DFT results

| compound | functional | Hf-N distance in the transition state (breaking bond) [Å] | magnitude of the transition state's imaginary frequency (rigid slab) [cm-1] | net Bader charge on the adsorbate in the transition state [e] | zero-point correction to the forward barrier [eV] |
|---|---|---|---|---|---|
| reaction HfHCp(NH)* → HfH(Cp)* + NH* on Hf/N-terminated HfN(100) | rev-vdW-DF2 | 3.17 | 124 | -0.91 | -0.01 |